Calculated properties

ZnInGaO4 [R3m], B on In's site, ordered model, neutral, B relaxed off the site, like an interstitial beside a vacancy, 1e20 defects/cm³, 300 K, relaxation-time approximation
functional: HSE06 (partly with r2SCAN force constants) + T-matrix and Boltzmann transport
remark: the same calculation in r2SCAN missed its lab check; the real, disordered material conducts heat much less well
frequency at which the cumulative κL reaches 50% of its total: 1.3 THz
phonon mean free path at 50% cumulative thermal conductivity: 220 nm